crystal & space group & system & experimental value & theory & result \\
\hline
LiIrF$_4$ & P2$_1$/c & - & - & r2SCAN+rVV10 & volume 10.9 Å^3/atom \\
FeNBr$_2$ & C2 & - & - & r2SCAN+U+rVV10 & volume 24.4 Å^3/atom \\
RbNaCu$_2$O$_4$ & Cmmm & - & - & r2SCAN+rVV10 & D$_{calc}$ 3.93 g/cm^3; energy relative to the most stable decomposition products 54 meV atom⁻¹; crystal binding energy relative to isolated atoms 3.82 eV atom⁻¹ \\
NaLaNiMoO$_6$ & R3 & - & - & r2SCAN+U & magnetization M 0.00 μB/atom \\
Ca$_2$MnSbO$_6$ & P2$_1$/c & - & - & r2SCAN+U+rVV10 & formation energy -2.55 eV atom⁻¹ \\
KLiBe2H6 & C2 & compare: mixture & - & BEEF-vdW & BEEF-vdW formation energy -0.248 eV atom⁻¹; BEEF-vdW ensemble standard deviation of the formation energy 0.149 eV atom⁻¹; uncertainty in the energy above the competing-phase mixture 5 meV atom⁻¹; proportion of ensemble members predicting it to be more stable than the competing-phase mixture 100 % \\
Na$_4$CdP$_2$ & R$\bar{3}$m & - & - & r2SCAN & D$_{calc}$ 2.40 g/cm^3; energy relative to the most stable decomposition products 1 meV atom⁻¹; crystal binding energy relative to isolated atoms 2.20 eV atom⁻¹ \\
Fe$_2$Co$_2$Zn & R$\bar{3}$m & - & - & r2SCAN & volume 11.7 Å^3/atom \\
NiAuSnBi & P21/m & no spin & - & r2SCAN & volume 21.0 Å^3/atom \\
GdSI & Pmmn & - & GdSI (hexagonal, P-6): density = 4.98 g/cm³ (X-ray density) & PBE & D$_{calc}$ 4.39 g/cm^3; energy relative to the most stable decomposition products -24 meV atom⁻¹; crystal binding energy relative to isolated atoms 4.53 eV atom⁻¹ \\
KMn$_2$PS & I4mm & - & - & r2SCAN+rVV10 & D$_{calc}$ 3.31 g/cm^3; energy relative to the most stable decomposition products 9 meV atom⁻¹; crystal binding energy relative to isolated atoms 3.85 eV atom⁻¹ \\
Cs2RhH5 & P42nm & - & - & r2SCAN & formation energy -0.25 eV atom⁻¹ \\
LuCuTe$_2$ & P3m1 & - & - & HSE06 & calculated energy band gap 1.22 eV \\
Zr2NCl2 & R-3m & - & - & r2SCAN+rVV10 & magnetization M 0.00 μB/atom \\
NaMo$_2$F$_6$ & Cmme & - & - & r2SCAN+U & volume 17.4 Å^3/atom \\
CsTl$_3$F$_4$ & Cm & - & - & r2SCAN & magnetization M 0.00 μB/atom \\